transition-state theory on r2SCAN+rVV10 run on one adsorbed zinc atom at a step with a triangular microfacet (B type) on the (111) surface of silver (remark: this method missed its lab check on barriers) finished: step-edge diffusion hop rate per path along the lower side of the step at 25 °C = 1.3e+08 s⁻¹, step-edge diffusion hop rate per path along the lower side of the step at 100 °C = 8.9e+08 s⁻¹, step-edge diffusion hop rate per path along the lower side of the step at 250 °C = 8e+09 s⁻¹, step-edge diffusion hop rate per path along the lower side of the step at 400 °C = 2.7e+10 s⁻¹
transition-state theory on r2SCAN+rVV10 run on a single Cu adatom at an A step (with a square microfacet) of Re(0001) (remark: this method missed its lab check on barriers) finished: step-edge diffusion hop rate per path along the lower side of the step at 25 °C = 69 s⁻¹, step-edge diffusion hop rate per path along the lower side of the step at 100 °C = 11000 s⁻¹, step-edge diffusion hop rate per path along the lower side of the step at 250 °C = 3.6e+06 s⁻¹, step-edge diffusion hop rate per path along the lower side of the step at 400 °C = 8.9e+07 s⁻¹
transition-state theory on PBEsol run on single Cu adatom at a square-microfacet (A-type) step on the Zr(0001) surface (remark: the same calculation in r2SCAN+rVV10 missed its lab check on barriers) finished: step-edge diffusion hop rate per path along the lower side of the step at 25 °C = 480000 s⁻¹, step-edge diffusion hop rate per path along the lower side of the step at 100 °C = 1.1e+07 s⁻¹, step-edge diffusion hop rate per path along the lower side of the step at 250 °C = 4.1e+08 s⁻¹, step-edge diffusion hop rate per path along the lower side of the step at 400 °C = 3e+09 s⁻¹
transition-state theory on r2SCAN+rVV10 with PBEsol's prefactor run on single Au adatom at a square-microfacet (A-type) step on the Pt(111) surface (remark: this method missed its lab check on barriers; the slab's magnetism may be an artefact) finished: step-edge diffusion hop rate per path along the lower side of the step at 25 °C = 7200 s⁻¹, step-edge diffusion hop rate per path along the lower side of the step at 100 °C = 380000 s⁻¹, step-edge diffusion hop rate per path along the lower side of the step at 250 °C = 3.6e+07 s⁻¹, step-edge diffusion hop rate per path along the lower side of the step at 400 °C = 4.4e+08 s⁻¹
transition-state theory on r2SCAN+rVV10 run on one adsorbed palladium atom at a step with a triangular microfacet (B type) on the (0001) surface of zinc (remark: this method missed its lab check on barriers; the adatom is metastable, as it's lower once it enters or rearranges the surface; the prefactor is assumed, and may be tenfold off) finished: step-edge diffusion hop rate per path along the lower side of the step at 25 °C = 7.5e+09 s⁻¹, step-edge diffusion hop rate per path along the lower side of the step at 100 °C = 2.2e+10 s⁻¹, step-edge diffusion hop rate per path along the lower side of the step at 250 °C = 7.8e+10 s⁻¹
transition-state theory on r2SCAN+rVV10 with PBEsol's prefactor run on single Rh adatom at a close-packed step on vicinal V(110) (remark: this method missed its lab check on barriers; the adatom is metastable, as it's lower once it enters or rearranges the surface) finished: step-edge diffusion hop rate per path along the lower side of the step at 25 °C = 11000 s⁻¹, step-edge diffusion hop rate per path along the lower side of the step at 100 °C = 500000 s⁻¹, step-edge diffusion hop rate per path along the lower side of the step at 250 °C = 4e+07 s⁻¹, step-edge diffusion hop rate per path along the lower side of the step at 400 °C = 4.5e+08 s⁻¹
transition-state theory on RPBE with r2SCAN+rVV10's prefactor run on single Sb adatom at a close-packed step on vicinal Al(100) (remark: the same calculation in r2SCAN+rVV10 missed its lab check on barriers) finished: step-edge diffusion hop rate per path along the lower side of the step at 25 °C = 1.5e+06 s⁻¹, step-edge diffusion hop rate per path along the lower side of the step at 100 °C = 2.6e+07 s⁻¹, step-edge diffusion hop rate per path along the lower side of the step at 250 °C = 6.7e+08 s⁻¹, step-edge diffusion hop rate per path along the lower side of the step at 400 °C = 4.1e+09 s⁻¹
transition-state theory on RPBE with r2SCAN+rVV10's prefactor run on a single Ag adatom at an A step (with a square microfacet) of Os(0001) (remark: the same calculation in r2SCAN+rVV10 missed its lab check on barriers) finished: step-edge diffusion hop rate per path along the lower side of the step at 25 °C = 3.3e+07 s⁻¹, step-edge diffusion hop rate per path along the lower side of the step at 100 °C = 3.3e+08 s⁻¹, step-edge diffusion hop rate per path along the lower side of the step at 250 °C = 4.7e+09 s⁻¹, step-edge diffusion hop rate per path along the lower side of the step at 400 °C = 2e+10 s⁻¹
transition-state theory on PBEsol run on single adatom of Ru at a step of type A (square microfacet) on Ru(0001), its edge row having Co in every third site (remark: the same calculation in r2SCAN+rVV10 missed its lab check on barriers; a lower route may have been missed; functionals disagree on its spin; the added element's arrangement is assumed) finished: step-edge diffusion hop rate per path along the lower side of the step at 25 °C = 1.5e-12 s⁻¹, step-edge diffusion hop rate per path along the lower side of the step at 100 °C = 1.4e-07 s⁻¹, step-edge diffusion hop rate per path along the lower side of the step at 250 °C = 0.061 s⁻¹, step-edge diffusion hop rate per path along the lower side of the step at 400 °C = 83 s⁻¹
transition-state theory on RPBE with r2SCAN+rVV10's prefactor run on single Nb adatom at a close-packed step on vicinal Ir(100) (remark: the same calculation in r2SCAN+rVV10 missed its lab check on barriers) finished: step-edge diffusion hop rate per path along the lower side of the step at 25 °C = 0.0014 s⁻¹, step-edge diffusion hop rate per path along the lower side of the step at 100 °C = 1.9 s⁻¹, step-edge diffusion hop rate per path along the lower side of the step at 250 °C = 6700 s⁻¹, step-edge diffusion hop rate per path along the lower side of the step at 400 °C = 620000 s⁻¹
transition-state theory on r2SCAN+rVV10 with RPBE's prefactor run on single Au adatom at a close-packed step on vicinal Ni(100) (remark: this method missed its lab check on barriers) finished: step-edge diffusion hop rate per path along the lower side of the step at 25 °C = 2.6e+07 s⁻¹, step-edge diffusion hop rate per path along the lower side of the step at 100 °C = 2.5e+08 s⁻¹, step-edge diffusion hop rate per path along the lower side of the step at 250 °C = 3.2e+09 s⁻¹, step-edge diffusion hop rate per path along the lower side of the step at 400 °C = 1.3e+10 s⁻¹